DFT results

LaTaZrOx glass (La:Ta:Zr = 50:42:8)
functional: r²SCAN with HSE06's shift
remark: a learned potential made the glass
theoretical optical band gap E_g from the Tauc plot: 5.02 eV
refractive index (633 nm): 2.100

amorphous Si20Ge10S70
functional: a learned potential
mass per unit volume: 1.786 g/cc
number density: 30.46 atoms/nm³
average coordination number Z: 2.613

P–Se–S glass (5 at.% P, 51 at.% Se and 44 at.% S)
functional: r²SCAN with HSE06's shift
remark: a learned potential made the glass
refractive index (1550 nm): 2.391

Ge–As–Sb–Te glass (35 at.% Ge, 15 at.% As, 5 at.% Sb and 45 at.% Te)
functional: r²SCAN+rVV10
remark: a learned potential made the glass
density (d): 5.373 g/cc
Young's modulus: 26.6 GPa
average atomic coordination: 2.94
average bond distance: 2.655 angstrom
formation energy: 0.0675 eV/atom

amorphous Sb52S39Te9
functional: r²SCAN with HSE06's shift
remark: a learned potential made the glass
refractive index (1550 nm): 4.006

amorphous In52Si28W20 oxide
functional: r²SCAN with HSE06's shift
remark: a learned potential made the glass
theoretical optical band gap E_g from the Tauc plot: 3.91 eV
refractive index (633 nm): 1.885

AlTiZrOx glass (Al:Ti:Zr = 70:18:12)
functional: r²SCAN+rVV10
remark: a learned potential made the glass
density (d): 3.680 g/cc
Young's modulus: 151 GPa
mean cationic coordination number ⟨CN⟩: 5.04
average bond distance: 1.884 angstrom
formation energy: -3.29 eV/atom

Ge–As–Te–S glass (18 at.% Ge, 5 at.% As, 40 at.% Te and 37 at.% S)
functional: r²SCAN with HSE06's shift
remark: a learned potential made the glass
refractive index (1550 nm): 2.999

SiAlOx glass (Si:Al = 61:39)
functional: r²SCAN+rVV10
remark: a learned potential made the glass
density (d): 2.390 g/cc
Young's modulus: 77.9 GPa
mean cationic coordination number ⟨CN⟩: 4.06
average bond distance: 1.681 angstrom
formation energy: -3.00 eV/atom

Fe–Nb–Cu–B glass (63 at.% Fe, 14 at.% Nb, 8 at.% Cu and 15 at.% B)
functional: r2SCAN
remark: a learned potential made the glass
density (d): 7.735 g/cc
average atomic coordination: 12.2
average bond distance: 2.551 angstrom
formation energy: 0.0749 eV/atom

SiBN glass (atomic ratio Si:B:N = 5:50:45, density 3.477 g/cm³)
functional: r²SCAN+rVV10
remark: a learned potential made the glass
Young's modulus: 665 GPa
average bond distance: 1.598 angstrom
formation energy: -0.697 eV/atom
scalar pressure: 28 GPa

SiBAlZrOx glass (Si:B:Al:Zr = 57:19:12:12)
functional: r²SCAN with HSE06's shift
remark: a learned potential made the glass
theoretical optical band gap E_g from the Tauc plot: 5.88 eV
refractive index (633 nm): 1.565

amorphous Zr64Bi36 oxide
functional: r²SCAN+rVV10
remark: a learned potential made the glass
density (d): 6.610 g/cc
Young's modulus: 92.8 GPa
mean cationic coordination number ⟨CN⟩: 5.93
average bond distance: 2.180 angstrom
formation energy: -2.90 eV/atom

amorphous B32Cu31Zr19W18
functional: r2SCAN
remark: a learned potential made the glass
density (d): 9.532 g/cc
average atomic coordination: 11.1
average bond distance: 2.589 angstrom
formation energy: -0.0949 eV/atom

Ge–As–S glass (7 at.% Ge, 27 at.% As and 66 at.% S)
functional: r²SCAN+D3
remark: a learned potential made the glass
formation energy: -0.102 eV/atom

Ge–Si–As–S glass (11.5 at.% Ge, 10 at.% Si, 24 at.% As and 54.5 at.% S)
functional: a learned potential
mass per unit volume: 2.708 g/cc
number density: 34.99 atoms/nm³
average coordination number Z: 2.675